We ran LAK + Landauer transport on the fcc Cu(111) / Rh2Si-terminated MnP-type RhSi(101) junction (stacking from bottom to top, 20:4 coincidence cell, strain ≤ 1.8%, close-packed rows rotated by 10° from one crystal to the next) (remark: the same calculation in r2SCAN missed its lab check on sharp joins of pure metals; an idealized interface; sensitive to the cell, as the crystal has few channels) and found that its areal resistance is 5.42 fΩ m², its R̄ (incident from bottom Cu) is 89.5 %, its mean electron reflection probability for incidence from the upper RhSi is 37.0 % and its Landauer conductance per unit cross-sectional area is 0.1168 ×10¹⁵ S/m².